Simulation summary

We ran r²SCAN on DyMn$_{4}$O$_{8}$ [Cm] (remark: 4f levels left out) and found that its theoretical band gap E$_{g}$ is 0.1 eV.
When ScTeBr [Pmmn] is calculated with r2SCAN+D4, the net spin moment is 0.0 μ_B/atom.
We ran r²SCAN on the (010) surface of Ta$_{6}$Nb$_{4}$W$_{2}$Au$_{3}$ [Cmmm] and found that its surface formation energy is 2.5 J m⁻².
We ran r2SCAN+D3 on AgTe$_{3}$I [Pmna] and found that its density is 5.98 g/cm^3 and its decomposition energy (negative if stable) is 2 meV per atom.